At the r2SCAN0 level, v_Gd^{0} (site 1 of 2) in Gd2V2O7 (P-1, No. 2) (supercell size: 44 atoms) (remark: not the ground state) shows a calculated E_LUMO − E_HOMO of 2.140 eV, a net spin magnetisation per cell of 54 μ_B and a largest single-site spin moment (m_max) of 6.954 μ_B.

According to PBEsol, a (010) film of Ir2Pt (about 12 Å thick, with Co for the outermost Ir) has a mean nearest-neighbour distance of 2.609 angstrom, a height difference Δz between the highest and lowest atoms of 9.458 angstrom and a nearest-neighbour separation between a substitutional atom and the host film of 2.526 angstrom.

At the r2SCAN level, YNiSiN (P4/nmm, No. 129) shows a formation enthalpy of -1.25 eV atom⁻¹.

At the HSE06 level, Pb_Sn (next to 4 S and 2 Se) in a sheet of HfSn2S3Se3 (x_Pb = 16.7%) shows a calculated largest spacing between adjacent energy levels near the Fermi level of 0.965 eV and a calculated E_LUMO − E_HOMO of 0.965 eV.